DFT results

Calculations on an O atom (neighbours Zn at 1.96 Å (which has 4 O), Ga at 1.97 Å (4 O), Zn at 2.12 Å (3 O), In at 2.32 Å (4 O); 3.11 Å from the defect) at an O vacancy (charge +1; the missing O was bonded to 1 In and 3 Zn; nearest metals In at 1.9 Å, Zn at 2.3 Å, Zn at 2.3 Å, Zn at 2.5 Å and Ga at 3.8 Å) in underdense amorphous InGaZnO4 of density 5.24 g/cm³ with LAK on r²SCAN geometries (remark: a learned potential made the glass; this form is never the stable one in HSE06) yield a s-channel spin population in the atom's projector augmented-wave sphere of 0.013 electrons and an atomic p spin population (PAW sphere) of 0.078 electrons.